DFT results

We ran r2SCAN+rVV10//rev-vdW-DF2 on Al(CH$_3$)(ads) on Rh(211) (1.07 nm² cell) (remark: not checked against measurements; the slab's lower magnetic state isn't used) and found that its mean formation energy per adsorbate at 10.3 per nm², against Al(s), CH$_4$(g) and H$_2$(g) is -1.45 eV and its mean formation energy per adsorbate at 11.2 per nm², against Al(s), CH$_4$(g) and H$_2$(g) is -1.28 eV.
When adsorbed layer of O atoms on Al/Co-terminated CoAl(110) (0.91 nm² cell) is calculated with r2SCAN+rVV10//rev-vdW-DF2 (remark: not checked against measurements; the surface itself rearranges; at best metastable in rev-vdW-DF2; lies above a mixture of thinner and denser layers in rev-vdW-DF2; the energy of spin polarization is rev-vdW-DF2's; the slab's lower magnetic state isn't used), the average formation energy per adsorbate with respect to O$_2$ gas, 14.3 adsorbates/nm² is -3.38 eV.
When the OH adlayer on the Si-terminated Mo$_5$Si$_3$(110) surface (1.01 nm² cell) is calculated with r2SCAN+rVV10//rev-vdW-DF2 (remark: not checked against measurements), the mean reaction energy per adsorbate for forming the adlayer from H$_2$O(g) and H$_2$(g), at 13.9 nm⁻² is -0.89 eV.
We ran rev-vdW-DF2 on adsorbed layer of P atoms on Co/Si-terminated CoSi$_2$(110) (1.21 nm² cell) (remark: not checked against measurements) and found that its mean reaction energy per adsorbate for forming the adlayer from PH$_3$(g) and H$_2$(g), at 0.8 nm⁻² is -1.08 eV, its mean reaction energy per adsorbate for forming the adlayer from PH$_3$(g) and H$_2$(g), at 2.5 nm⁻² is -0.99 eV, its mean reaction energy per adsorbate for forming the adlayer from PH$_3$(g) and H$_2$(g), at 4.9 nm⁻² is -0.93 eV, its mean reaction energy per adsorbate for forming the adlayer from PH$_3$(g) and H$_2$(g), at 9.9 nm⁻² is -0.86 eV, its mean reaction energy per adsorbate for forming the adlayer from PH$_3$(g) and H$_2$(g), at 12.4 nm⁻² is -0.75 eV and its mean reaction energy per adsorbate for forming the adlayer from PH$_3$(g) and H$_2$(g), at 14.8 nm⁻² is -0.59 eV.
When an adlayer of iPr-amd on Al/Ni-terminated NiAl(110) (1.64 nm² cell, iPr-amd: N,N'-diisopropylacetamidinate) is calculated with optB88-vdW//rev-vdW-DF2 (remark: not checked against measurements), the integral formation energy per adsorbate at 0.6 nm⁻² coverage, vs. CH$_4$(g), NH$_3$(g) and H$_2$(g) is 5.15 eV, the integral formation energy per adsorbate at 1.2 nm⁻² coverage, vs. CH$_4$(g), NH$_3$(g) and H$_2$(g) is 5.11 eV and the integral formation energy per adsorbate at 1.8 nm⁻² coverage, vs. CH$_4$(g), NH$_3$(g) and H$_2$(g) is 5.35 eV.
When layer of H adatoms on the (211) surface of Ir (1.09 nm² cell) is calculated with optB88-vdW//rev-vdW-DF2, the average formation energy per adsorbate with respect to H$_2$ gas, 16.4 adsorbates/nm² is -0.45 eV, the average formation energy per adsorbate with respect to H$_2$ gas, 20.1 adsorbates/nm² is -0.42 eV, the average formation energy per adsorbate with respect to H$_2$ gas, 21.9 adsorbates/nm² is -0.42 eV and the average formation energy per adsorbate with respect to H$_2$ gas, 23.8 adsorbates/nm² is -0.38 eV.
When an adsorption layer of CH on the (10-11) facet of hexagonal MoSi$_2$ with silicon termination (1.07 nm² cell) is calculated with rev-vdW-DF2 (remark: not checked against measurements; the surface itself rearranges), the mean reaction energy per adsorbate for forming the adlayer from CH$_4$(g) and H$_2$(g), at 7.5 nm⁻² is 1.15 eV, the mean reaction energy per adsorbate for forming the adlayer from CH$_4$(g) and H$_2$(g), at 9.4 nm⁻² is 1.26 eV, the mean reaction energy per adsorbate for forming the adlayer from CH$_4$(g) and H$_2$(g), at 12.2 nm⁻² is 1.45 eV and the mean reaction energy per adsorbate for forming the adlayer from CH$_4$(g) and H$_2$(g), at 13.1 nm⁻² is 1.51 eV.
When the (CH$_3$)$_3$CN adlayer on the Al-terminated Al$_3$Ta(110) surface (1.86 nm² cell) is calculated with r2SCAN+rVV10//rev-vdW-DF2 (remark: not checked against measurements; lies above a mixture of thinner and denser layers in rev-vdW-DF2), the integral formation energy per adsorbate at 3.8 nm⁻² coverage, vs. CH$_4$(g), NH$_3$(g) and H$_2$(g) is 2.47 eV.
When SiH(ads) on Co(0001) (0.85 nm² cell) is calculated with optB88-vdW//rev-vdW-DF2 (remark: not checked against measurements), the mean reaction energy per adsorbate for forming the adlayer from SiH$_4$(g) and H$_2$(g), at 1.2 nm⁻² is -0.88 eV, the mean reaction energy per adsorbate for forming the adlayer from SiH$_4$(g) and H$_2$(g), at 9.4 nm⁻² is -1.12 eV, the mean reaction energy per adsorbate for forming the adlayer from SiH$_4$(g) and H$_2$(g), at 11.8 nm⁻² is -0.92 eV, the mean reaction energy per adsorbate for forming the adlayer from SiH$_4$(g) and H$_2$(g), at 14.1 nm⁻² is -0.77 eV, the mean reaction energy per adsorbate for forming the adlayer from SiH$_4$(g) and H$_2$(g), at 15.3 nm⁻² is -0.67 eV and the mean reaction energy per adsorbate for forming the adlayer from SiH$_4$(g) and H$_2$(g), at 18.8 nm⁻² is 0.01 eV.
When NH$_2$(ads) on W(110) (1.14 nm² cell) is calculated with optB88-vdW//rev-vdW-DF2, the mean reaction energy per adsorbate for forming the adlayer from NH$_3$(g) and H$_2$(g), at 10.5 nm⁻² is -1.00 eV, the mean reaction energy per adsorbate for forming the adlayer from NH$_3$(g) and H$_2$(g), at 12.3 nm⁻² is -0.82 eV and the mean reaction energy per adsorbate for forming the adlayer from NH$_3$(g) and H$_2$(g), at 14.1 nm⁻² is -0.66 eV.
When an adlayer of C2H5 on Cu(111) (0.9 nm² cell) is calculated with optB88-vdW//rev-vdW-DF2, the mean reaction energy per adsorbate for forming the adlayer from CH$_4$(g) and H$_2$(g), at 1.1 nm⁻² is 1.61 eV, the mean reaction energy per adsorbate for forming the adlayer from CH$_4$(g) and H$_2$(g), at 2.2 nm⁻² is 1.59 eV, the mean reaction energy per adsorbate for forming the adlayer from CH$_4$(g) and H$_2$(g), at 3.3 nm⁻² is 1.58 eV, the mean reaction energy per adsorbate for forming the adlayer from CH$_4$(g) and H$_2$(g), at 4.4 nm⁻² is 1.55 eV, the mean reaction energy per adsorbate for forming the adlayer from CH$_4$(g) and H$_2$(g), at 5.5 nm⁻² is 1.60 eV and the mean reaction energy per adsorbate for forming the adlayer from CH$_4$(g) and H$_2$(g), at 6.7 nm⁻² is 1.68 eV.
When iodine adatom layer on the aluminum-terminated RuAl(100) surface (1.07 nm² cell) is calculated with rev-vdW-DF2 (remark: not checked against measurements), the average formation energy per adsorbate with respect to I2 gas, 0.9 adsorbates/nm² is -1.99 eV, the average formation energy per adsorbate with respect to I2 gas, 1.9 adsorbates/nm² is -1.97 eV, the average formation energy per adsorbate with respect to I2 gas, 2.8 adsorbates/nm² is -1.96 eV, the average formation energy per adsorbate with respect to I2 gas, 3.7 adsorbates/nm² is -1.95 eV, the average formation energy per adsorbate with respect to I2 gas, 4.7 adsorbates/nm² is -1.89 eV and the average formation energy per adsorbate with respect to I2 gas, 5.6 adsorbates/nm² is -1.83 eV.